{"formula": "LaC", "sg": "I4/mmm", "xc": "PBEsol", "computed band-gap energy [eV]": 0.00}
{"formula": "Zr4CoPd", "sg": "P4/mmm", "xc": "HSE06", "computed band-gap energy [eV]": 0.00}
{"formula": "SiTiN2O", "sg": "I4mm", "xc": "HSE06", "computed band-gap energy [eV]": 3.46}
{"formula": "ScTiGe", "sg": "P4/nmm", "xc": "HSE06", "computed band-gap energy [eV]": 0.00}